First-principles data

Compound	Theory	Remark	Formation energy relative to Nb(s), CH4(g), H2O(g) and H2(g) [eV]
NbCp(CO)3 adsorbed on Si-terminated NbSi2(10-12)	rev-vdW-DF2	this method missed its lab check; the surface itself rearranges	8.60